the gas-phase dissociative ionization e⁻ + Co(CO)2(NO)(OH2) → Co(CO)2(OH2)⁺ + NO + 2 e⁻ / PBE0-D3(BJ)//ωB97X-D3(BJ) (remark: not checked against measurements) / thermodynamic threshold (T = 0 K) 7.96 eV
gas-phase dissociative ionization e⁻ + FeCpH(CO)2 → FeH(CO)2⁺ + Cp + 2 e⁻ / PBE0-D3(BJ)//ωB97X-D3(BJ) (remark: not checked against measurements; a ground state's spin is unsure; a structure keeps a stray imaginary mode) / thermodynamic threshold (T = 0 K) 11.37 eV
gas-phase ion-pair formation e⁻ + SnCl2(py) → SnCl2⁻ + pyridine⁺ + e⁻, py: pyridine / r2SCAN-D4//ωB97X-D3(BJ) (remark: not checked against measurements) / thermodynamic threshold (T = 0 K) 8.20 eV
appearance of Br⁺ from gaseous BBr2 under electron impact (co-products: BBr + 2 e⁻) / B2GP-PLYP-D3(BJ)//ωB97X-D3(BJ) (remark: not checked against measurements) / thermodynamic threshold (T = 0 K) 14.53 eV